Simulation summary

Task: estimate the rVV10 result for PdSe in P63/mmc (remark: doubtful).
Answer: average Fermi velocity 4.584 10⁵ m/s

Q: What does DFT (r2SCAN) give for CrMn$_3$Ni$_2$ in Amm2 (under biaxial strain of +0.8% in the (001) plane)?
A: The maximum distance from Mn to its first-shell neighbors is 2.522 Å and the strain perpendicular to the (001) plane is -0.726 %.

Task: estimate the hybrid DFT (HSE06) result for Pb$_2$CdZnSe$_4$ in Pm.
Answer: calculated band gap E$_g$ 1.95 eV

Task: estimate the optB88-vdW result for ScTiNi in Pnma (remark: doubtful: it includes the strain energy of another functional's geometry).
Answer: E$_{form}$ -0.40 eV/atom

Task: estimate the DFT-PBEsol result for ZrNb$_3$Pt$_8$ in Immm.
Answer: Θ$_D$ (elastic) 284.3 K

Q: What does DFT-PBEsol give for CdZnTe2 in P4/mmm?
A: The V/N is 25.1 Å3/atom.

Q: What does DFT (LDA) give for HfSn$_3$TeS$_7$ in Pm?
A: The DOS within ~0.4 eV of E$_F$ is 0.127 states/eV per atom.

Q: What does SevenNet-l3i5 (machine-learned potential) give for Pb$_2$Y$_2$ZnW$_2$O$_{12}$ in R$\bar{3}$ (under biaxial strain of -0.5% in the (0001) plane)?
A: The V/N is 13.2 Å3/atom.

Task: estimate the DFT (LDA) result for Sn2BiNbO6 in R3 (+4.5% uniaxial strain along [11-20], other dimensions held).
Answer: hole effective mass m$_h$* harmonically averaged over directions 0.655 m0

Q: What does PET-OMAD-S (machine-learned potential) give for Ag$_2$Tl in Cmcm?
A: The E$_{form}$ is 0.09 eV/atom.

Q: What does r2SCANh give for C$_{12}$H$_{10}$Cl$_2$HgN$_2$O$_4$ in P$\bar{1}$ (-4.5% biaxial (001) strain at constant perpendicular cell length)?
A: The calculated minimum vertical band gap is 3.331 eV.

Task: estimate the DFT-PBEsol result for Al5NAs2Sb2 in R3m.
Answer: E$_{form}$ -0.16 eV/atom

Task: estimate the DFT-PBEsol result for CoHgF2 in R-3m (spins parallel).
Answer: V/N 14.9 Å3/atom

Task: estimate the PBEsol+DMFT result for LuNi$_3$Si$_2$ in P6/mmm (under biaxial strain of +1% in the (0001) plane).
Answer: largest lasting magnetic moment of any d shell in the paramagnetic regime 0.069 μ_B, instantaneous d-shell moment (maximum over sites) 0.997 μ_B and quasiparticle mass enhancement 1.194

Q: What does PBEsol+DMFT give for CoAu3 in I4/mmm (remark: not the ground state)?
A: The largest lasting magnetic moment of any d shell in the paramagnetic regime is 1.833 μ_B and the instantaneous d-shell moment (maximum over sites) is 1.937 μ_B.

Task: estimate the r2SCAN+rVV10 result for SrCaCo$_4$C$_4$ in I422.
Answer: DOS within ~0.2 eV of E$_F$ 0.520 states/eV per atom